Computed values

formula, case, functional, remark, result
amorphous indium gallium oxide with an atomic In:Ga ratio of 2:1, "In atom (bonded to 5 O; to 6 O without the defect; 2.54 Å from the defect) at interstitial H (charge +1; as a hydroxyl; nearest metals In at 2.5 Å, Ga at 2.6 Å, In at 2.6 Å, Ga at 2.8 Å and In at 2.8 Å)", LAK on r2SCAN geometries, "such values missed their lab check, which had only other elements; a learned potential made the glass", quadrupole coupling C_Q of ¹¹⁵In -198 MHz
amorphous In-Ga-Zn oxide (In:Ga:Zn = 10:1:1), "In atom (bonded to 6 O at 2.11 to 2.34 Å), defect-free, quenched sample 7", LAK on r2SCAN geometries, "such values missed their lab check, which had only other elements; a learned potential made the glass", quadrupole coupling C_Q of ¹¹⁵In 226 MHz
amorphous In-Zn oxide (In:Zn = 2:1), "In atom (bonded to 5 O; 3.91 Å from the defect) at two interstitial H from a split H2 (charge 0; as one H on metal and a hydroxyl; the metals nearest to either H are Zn at 1.7 Å, In at 2.1 Å, In at 2.6 Å, In at 2.8 Å and In at 2.9 Å)", LAK on r2SCAN geometries, "such values missed their lab check, which had only other elements; a learned potential made the glass; the sign means little, as η is near 1", quadrupole coupling C_Q of ¹¹⁵In 169 MHz
amorphous In-Ga-Zn oxide (In:Ga:Zn = 3:2:1), "In atom (bonded to 5 O; to 6 O without the defect; 2.88 Å from the defect) at an O vacancy holding two H (charge 0; as two H on metals; the missing O was bonded to 2 In and 2 Ga; nearest metals Ga at 1.6 Å, Ga at 1.9 Å, In at 2.9 Å, In at 3.4 Å and In at 3.5 Å)", LAK on r2SCAN geometries, "such values missed their lab check, which had only other elements; a learned potential made the glass; includes a lasting rearrangement of the glass", quadrupole coupling C_Q of ¹¹⁵In -189 MHz
amorphous indium gallium oxide with an atomic In:Ga ratio of 3:1, "In atom (bonded to 6 O; 3.74 Å from the defect) at interstitial H (charge -1; as H on metal; nearest metals In at 1.8 Å, Ga at 2.1 Å, In at 2.7 Å, In at 2.9 Å and In at 3.3 Å)", DFT-r2SCAN, "such values missed their lab check, which had only other elements; a learned potential made the glass; usually not the lowest form at this charge; the sign means little, as η is near 1", quadrupole coupling C_Q of ¹¹⁵In -114 MHz; field-gradient asymmetry η 1
"amorphous multicomponent oxide with In, Ga and Zn cations in a mole ratio of 3:1:1", "In atom (bonded to 5 O; 2.39 Å from the defect) at interstitial H (charge +1; as a hydroxyl; nearest metals In at 2.4 Å, Zn at 2.6 Å, In at 2.6 Å, In at 2.9 Å and Ga at 3.0 Å)", LAK on r2SCAN geometries, "such values missed their lab check, which had only other elements; a learned potential made the glass", quadrupole coupling C_Q of ¹¹⁵In 219 MHz